DFT (r2SCAN) predicts that trigonal Ga₂InN₆Sc₃ (space group P3m1, No. 156) (-3.6% biaxial strain in the (0001) plane, other dimensions held) has a mean biaxial stress (tension positive) of -23.44 GPa. DFT-PBE gives tetragonal Hf₂O₉SnSr₃ (space group P4/mmm, No. 123) (+1.8% shear strain between [110] and [001]) a hole eff. mass (directional harmonic avg.) of 1.349 m_e, an E(ε) − E(0) of 1.148 meV atom⁻¹ and a σ_shear of 1.464 GPa. DFT-PBEsol gives monoclinic F₃Li₂Na (space group P2/m, No. 10) a volume per atom of 9.7 Å³/atom. DFT (r2SCAN) gives monoclinic BeSTeZn (space group Cm, No. 8) (-0.8% biaxial strain in the (001) plane) a volume per atom of 20.6 Å³/atom. WC predicts that tetragonal Gd₂O₃ (space group P4̄m2, No. 115) has a largest on-site spin moment of 6.874 Bohr magnetons. PET-OMAD-S+D3(BJ) (machine-learned potential) predicts that monoclinic GeO₄Si (space group P2₁/c, No. 14) (+2% uniaxial strain along [001]) has a volume per atom of 8.6 Å³/atom. PET-OMat-S (machine-learned potential) predicts that orthorhombic Al₁₂Mo₂NbTa (space group Pmmm, No. 47) (-1.5% biaxial strain in the (001) plane) has a volume per atom of 15.2 Å³/atom. revTPSS predicts that trigonal C₆NbTa₅ (space group P3̄m1, No. 164) (remark: doubtful: it includes the strain energy of another functional's geometry) has an E_form of -0.71 eV atom⁻¹.